DFT results

| Formula | System | Theory | Remark | Mean cation Bader charge in cation plane 7 [e] | Mean cation Bader charge in cation plane 8 [e] | Mean cation Bader charge in cation plane 9 [e] | Mean cation Bader charge in cation plane 10 [e] | Mean cation Bader charge in cation plane 11 [e] | Mean cation Bader charge in cation plane 12 [e] |
|---|---|---|---|---|---|---|---|---|---|
| metal-ferroelectric-metal stack of (001)-oriented P4mm PbZr0.5Ti0.5O3 and Ni(001) electrodes at zero bias | 16 cation planes thick, ending in (Zr,Ti)O2 below and PbO above, ordered alloy, fcc Ni strained to fit the film, single domain, polarized away from the top interface, planes counted from the interface that the polarization points away from | r²SCAN+rVV10 | not checked against measurements; an interface reacted | 1.40 | 2.46 | 1.40 | 2.46 | 1.40 | 2.46 |